Computed values

Calculations on Mg2CdSe2Te [Cmc21] with PBEsol yield a bulk modulus of 45 GPa.
Calculations on Ca6ZrSe8 [Fm-3m] ((111) biaxial strain, ε = +2.4%) with PET-OMat-S (machine-learned potential) yield a volume of 28.5 Å³/atom.
With HSEsol, we obtain for In4Al2NSb3As2 [Pm] a volume of 26.1 Å³/atom.
Calculations on Sn2Ge2SSe3 [R3m] (-1.5% uniaxial strain along [11-20]) with HSE06 yield a calculated VBM–CBM gap of 0.25 eV.
Calculations on CaMg5P4 [P-3m1] with PBEsol yield a Debye temperature from elastic constants of 474.0 K.
Calculations on KCdSbBr5Cl [P1] with PBEsol yield a shear modulus (VRH average) of 4.86 GPa, a VRH Young's modulus of 12.91 GPa, a maximum phonon frequency at Γ (simulation cell) of 207.2 cm⁻¹, an alloy formation enthalpy from the P312 parent compounds KCdSbCl6 and KCdSbBr6 of -0.137 meV/atom, a Poisson's ratio (Voigt–Reuss–Hill average) of 0.329 and an aggregate compressional wave velocity V_P of 2.237 km/s.
Calculations on W2Ru6AlGa3 [I4mm] with LDA (remark: doubtful: it includes the strain energy of another functional's geometry) yield a formation energy of -0.30 eV/atom.
With r2SCAN, we obtain for Mn2VO4 [C2/m] (remark: not the ground state) a volume of 12.0 Å³/atom.